At the r2SCAN level, the (21-31) surface of Zn2GeO4 in R-3 shows a valence band maximum below the vacuum level of 6.79 eV.

At the r2SCAN+rVV10 level, a (100)-oriented surface of strontium calcium silicide SrCaSi in #62 shows a valence band maximum below the vacuum level of 2.29 eV.

At the r2SCAN+rVV10 level, the zinc blende indium(III) antimonide (110) surface shows a valence band maximum below the vacuum level of 4.73 eV. In the lab, the (110) surface of InSb (F-43m) shows an ionisation energy of 4.77 eV (single crystal, (110) face, photoelectric threshold).

According to r2SCAN, the orthorhombic CoLa₂O₄ (100) surface in #64 has a valence band maximum below the vacuum level of 3.93 eV.